Simulation summary

A neutral calcium vacancy (VCa) (next to 1 Ba, 9 Ca and 2 Sr) in BaSrCa₈ [P4/m] (30-atom host supercell, chemical potentials taken from the elemental phases) was studied in GGA-PBEsol, where its formation energy equals 1.08 eV. The (110) surface of HfTiO4 [I41/amd] (7.1 Å film) was studied in LDA, where its calculated direct gap Eg,dir equals 3.004 eV. A neutral phosphorus vacancy (VP) (next to 2 Al and 2 Ga) in In₂GaAl₂P₅ [Cm] (30-atom host supercell, chemical potentials taken from the elemental phases) was studied in vdW-DF-cx (remark: doubtful: it includes the strain energy of another functional's geometry), where its formation energy equals 3.73 eV. A cadmium dopant on a sodium site (CdNa) (site 2 of 3) in Na₂TaO₃ [C2/m] (on 1 of 12 sublattice sites) was studied in r²SCAN, where its a-axis length equals 5.524 Å, its lattice parameter b equals 9.120 Å, its c-axis lattice parameter equals 5.928 Å, its average distance from the impurity site to the 6 nearest atoms equals 2.428 Å and its volumetric strain based on volume per atom equals 2.112 %. A sulfur dopant on a nitrogen site (SN) in cubic zirconium(III) nitride (on 1 of 16 sublattice sites) was studied in GGA-PBEsol, where its a-axis length equals 4.589 Å, its average distance from the impurity site to the 6 nearest atoms equals 2.460 Å and its volumetric strain based on volume per atom equals 3.013 %. Within GGA-PBEsol, a neutral tin vacancy (VSn) (next to 6 Ca and 3 Cd) in CaCdSn [P31m] (27-atom host supercell, chemical potentials taken from the elemental phases) (remark: doubtful: it includes the strain energy of another functional's geometry) is found to have a formation energy of 1.62 eV. Within PBE+D3, a neutral Sn-on-Cd antisite in BaCdSnH2 [P3m1] (40-atom cell, from the pure elements) (remark: doubtful: it includes the strain energy of another functional's geometry) is found to have a formation energy of 0.67 eV. A nanosheet of Ge₄H was studied in GGA-PBEsol, where its a-axis length equals 4.021 Å and its thickness excluding van der Waals radii equals 13.69 Å.